{"compound": "clean molybdenum (110) surface", "system": "reaction [C5H14NSi]* + TaCl5 → Cl* + [C5H14NSi]TaCl4* at a full inhibitor layer of (dimethylamino)trimethylsilane (bound by SiMe3(NMe2) → SiC5H14N* + ½ H2; 2.0 per nm²), 1.54 nm² cell", "method": "r²SCAN+rVV10", "remark": "not checked against measurements", "ΔE, separated reactants → adsorbed products [eV]": -3.07}
{"compound": "I elimination from cyclo[C(CH3)(SiI2)CHCHCHCH]* to give cyclo[C(CH3)(SiI)CHCHCHCH]* + I* on the Si-terminated (011) face of PtSi (b < a < c)", "method": "optB88-vdW//rev-vdW-DF2", "remark": "not checked against measurements", "energy change of the surface reaction, each species adsorbed on its own [eV]": -0.08}
{"compound": "amorphous SiO2 film surface with an areal OH density of 4.1/nm²", "system": "reaction O-H* + Mo(cht)(CO)3 → O-Mo(CO)3(cht·H)* (Mo(cht)(CO)3 = tricarbonyl(cycloheptatriene)molybdenum), 1.45 nm² cell", "method": "optB88-vdW//r²SCAN+rVV10", "remark": "not checked against measurements; one patch of a glass that a learned potential made; the slab has a lower form", "ΔE, separated reactants → adsorbed products [eV]": -1.33}
{"compound": "CHC* dissociation to C2* + H* on CO/Ru(0001) with 7.9 CO species/nm²", "system": "1.02 nm² cell", "method": "RPBE//rev-vdW-DF2", "remark": "not checked against measurements", "energy change of the surface reaction, each species adsorbed on its own [eV]": 0.80}
{"compound": "Si(111), with one H on each top Si atom", "system": "etch step (*Si)Si(OH)3 + OH(g) → *Si• + Si(OH)4(g) (OH• breaking the last Si-Si back bond; once the site has reacted with 2 H2O), 1.15 nm² cell", "method": "rev-vdW-DF2//r²SCAN+rVV10", "remark": "not checked against measurements", "ΔE_r from isolated reactants to desorbed products [eV]": -3.56}
{"compound": "Si0.5Ge0.5(100)-(2×1), with one Cl on each dimer atom", "system": "etch step (*Ge)(*Si)SiCl2 → the surface without it + SiCl2(g) (SiCl2 leaving; once the site has reacted with 1 HCl), 1.22 nm² cell", "method": "r²SCAN+rVV10", "remark": "not checked against measurements; includes the strain of a crowded layer; one random arrangement of the alloy; the product is barely a minimum", "reaction energy with the adsorbed products as the final state [eV]": 2.15}
{"compound": "surface decomposition of AlI4* to AlI3* + I* on the Al termination of Al3Ta(110)", "method": "optB88-vdW//rev-vdW-DF2", "remark": "this method puts whole depositions too far uphill; a bond is so stretched that an adsorbate may be little more than its pieces", "energy change of the surface reaction, each species adsorbed on its own [eV]": -0.70}
{"compound": "clean copper (111) surface", "system": "reaction [C5H4N]* + MoO2Cl2 → Cl* + [C5H4N]MoO2Cl* at a full inhibitor layer of pyridine (bound by pyridine → C5H4N* + ½ H2; 4.7 per nm²), 1.48 nm² cell", "method": "r²SCAN+rVV10", "remark": "not checked against measurements", "ΔE, separated reactants → adsorbed products [eV]": 0.12}
{"compound": "borophosphosilicate glass with a 3:2:14 molar ratio of boron to phosphorus to silicon (model composition Si28B6P4O75)", "system": "reaction Si-O + H2 → Si-H + H-O of one molecule with one Si-O bond, at one 1.62 Å bond picked as typical, with the attacked Si bonded to 4 O, and the leaving O to 2 Si at an angle of 136° to the bond", "method": "rev-vdW-DF2 on r²SCAN+rVV10 geometries", "remark": "the same calculation in r2SCAN+rVV10 missed its lab check on reaction energies; the glass is a bond-switching model", "net reaction energy E_rxn (reference: molecule in vacuum and empty glass matrix, negative values favorable) [eV]": 1.17}
{"compound": "CHCHCHCHCHCH(ads) → CHCHCHCHCHC(ads) + H(ads) on the Co(0001) surface", "method": "rev-vdW-DF2", "remark": "not checked against measurements", "energy change of the surface reaction, each species adsorbed on its own [eV]": -0.04}
{"compound": "Ti(NH2)F4(a) → Ti(NH)F4(a) + H(a) on TiN(100)-N/Ti", "method": "optB88-vdW//rev-vdW-DF2", "remark": "this method puts whole depositions too far uphill", "energy change of the surface reaction, each species adsorbed on its own [eV]": 0.75}
{"compound": "surface reaction HF(ads) → F(ads) + H(ads) on Al/Ni-terminated NiAl(110)", "method": "optB88-vdW//rev-vdW-DF2", "remark": "not checked against measurements", "energy change of the surface reaction, each species adsorbed on its own [eV]": -1.14}